{"formula": "CsF6TiTl", "sg": "P3m1", "xc": "PBEsol", "arithmetic mean of the Voigt and Reuss shear moduli [GPa]": 7.61, "VRH Young's modulus [GPa]": 18.58, "ω_max(Γ) of the simulation cell [cm⁻¹]": 580.1, "Poisson's ratio (Voigt–Reuss–Hill average)": 0.220, "aggregate compressional wave velocity VP [km/s]": 2.037, "isotropic aggregate VS [km/s]": 1.220}
{"formula": "Ni3Sn", "sg": "Pmmn", "case": "(100) surface, 10.5 Å thick layer", "xc": "r2SCAN", "remark": "doubtful", "density of states N(E) averaged over approximately EF ± 0.2 eV [states/eV per atom]": 0.901}
{"formula": "CoCuNi", "sg": "Imm2", "case": "(100) surface, 4.9 Å thick layer", "xc": "optB88-vdW", "remark": "doubtful: it includes the strain energy of another functional's geometry", "surface energy σ [J/m2]": 2.62}
{"formula": "MoSeTe", "sg": "P3m1", "case": "Nb dopant on a Mo site (Nb_Mo) (site 2 of 4), 25% Nb doping", "xc": "rev-vdW-DF2", "lattice parameter a [Å]": 3.457, "unit cell dimension c [Å]": 26.78, "average of the 6 shortest interatomic distances from the doping site [Å]": 2.607, "change in average atomic volume [%]": 1.308}
{"formula": "CsRbH4P2O8", "sg": "Pm", "xc": "PBEsol", "me* [mₑ]": 0.49}
{"formula": "cubic BaCl2", "sg": "Fm-3m", "case": "(110) surface, 12.9 Å thick layer", "xc": "PET-OMAD-S (machine-learned potential)", "surface energy σ [J/m2]": 0.27}
{"formula": "MoSi6W2", "sg": "C2/m", "xc": "PBE", "formation energy from the elements [eV/atom]": -0.38}
{"formula": "Pt3S2Se4", "sg": "P-3m1", "case": "Cl dopant on a Se site (Cl_Se) (site 2 of 2), 1 of 16 replaced", "xc": "revPBE", "density of states N(E) averaged over approximately EF ± 0.4 eV [states/eV per atom]": 0.262}
{"formula": "Si3N4", "case": "(0001) film, about 7 Å thick, with P for the outermost N", "xc": "LDA", "conduction band minimum below the vacuum level [eV]": 4.59}
{"formula": "A15 GeNb3", "case": "Mo dopant on a Nb site (Mo_Nb), 1 of 24 replaced", "xc": "r2SCAN", "remark": "doubtful", "density of states N(E) averaged over approximately EF ± 0.4 eV [states/eV per atom]": 0.913}
{"formula": "IK", "case": "(001) film, ~11 Å thick, outermost K replaced by Cs", "xc": "optB88-vdW", "valence band maximum below the vacuum level [eV]": 4.80}
{"formula": "GeSb2S2Te2", "sg": "R3m", "case": "neutral Ge vacancy, 28-atom cell", "xc": "rev-vdW-DF2", "average outward displacement of the defect's nearest neighbors [Å]": -0.085, "maximum atomic displacement in the host lattice [Å]": 0.200}
{"formula": "Ge6PbSi5", "sg": "P3m1", "xc": "PBE", "density of states N(E) averaged over approximately EF ± 0.4 eV [states/eV per atom]": 0.136}
{"formula": "ordered Si0.5Ge0.5", "sg": "Pmma", "case": "(001) surface, H-terminated 11.0 Å slab", "xc": "LDA", "conduction band minimum below the vacuum level [eV]": 3.87}
{"formula": "InPtSn", "sg": "Pmmn", "case": "(010) surface, 4.5 Å thick layer", "xc": "PBEsol", "density of states N(E) averaged over approximately EF ± 0.2 eV [states/eV per atom]": 0.465}
{"formula": "ordered MoS1.5Se0.25Te0.25", "sg": "P3m1", "case": "neutral S monovacancy (V_S) (site 2 of 6), 36-site supercell", "xc": "PBE+D3(BJ)", "average outward displacement of the defect's nearest neighbors [Å]": 0.016, "maximum atomic displacement in the host lattice [Å]": 0.081}
{"formula": "ordered Mg0.5Cd0.5S", "sg": "P4/mmm", "case": "(110) surface, 15.9 Å thick layer", "xc": "PBEsol", "calculated lowest direct bandgap [eV]": 1.144}
{"formula": "Fe2NiPt", "sg": "Pmmm", "case": "(110) surface, 4.3 Å thick layer", "xc": "PBE", "magnetic moment [Bohr magnetons per atom]": 1.85}
{"formula": "PbFCl", "sg": "Pmmn", "case": "O substituting for F, under -2% of biaxial strain in the (100) plane, 1 in 8", "xc": "r²SCAN+rVV10", "net spin magnetic moment per cell [μ_B]": 1, "largest single-site spin moment (m_max) [μ_B]": 0.432}
{"formula": "Hf4N7Ti3", "sg": "R-3m", "case": "P dopant on a N site (P_N) (site 3 of 4), 14.3% P doping", "xc": "r2SCAN", "lattice parameter a [Å]": 3.175, "unit cell dimension c [Å]": 55.42, "average of the 6 shortest interatomic distances from the doping site [Å]": 2.543, "change in average atomic volume [%]": 7.311}
{"formula": "Al2CoPtRu2", "sg": "P4mm", "xc": "PBEsol", "magnetic moment [Bohr magnetons per atom]": 0.38}
{"formula": "ordered MgS0.25Se0.75", "sg": "R3m", "case": "neutral Mg monovacancy (V_Mg) (site 2 of 4), 32-site supercell", "xc": "LDA", "average outward displacement of the defect's nearest neighbors [Å]": 0.083, "maximum atomic displacement in the host lattice [Å]": 0.332}
{"formula": "MoReS2Te2", "sg": "Imm2", "case": "neutral Mo monovacancy (V_Mo), 24-atom supercell, elemental reference states", "xc": "MACE-MPA-0 (machine-learned potential)", "E_form [eV]": 2.82}
{"formula": "AgLi2Sn", "sg": "Fm-3m", "case": "(110) surface, 4.5 Å thick layer", "xc": "revPBE", "remark": "doubtful", "density of states N(E) averaged over approximately EF ± 0.2 eV [states/eV per atom]": 0.414}